DFT results

C1 Si1 Zr2 in Pmmn, No. 59, pressure: 12 GPa / DFT (PBE) / volume per atom: 15.1 Å3/atom
Co3Ni2Si10 in Immm / SevenNet-l3i5 (machine-learned potential) (remark: without LO-TO splitting) / highest optical phonon frequency at Γ: 430 1/cm